r2SCAN+rVV10 gives a sheet of Bi2SSeI2 (space group Pm) (1 layer) (remark: doubtful: it includes the strain energy of another functional's geometry) an E_form of -0.56 eV atom⁻¹.

DFT-HSE06 predicts that a (100) thin film of Ag2 Sn1 (about 7 Å thick, with Bi for the outermost Sn) has a calculated energy band gap of 0.00 eV.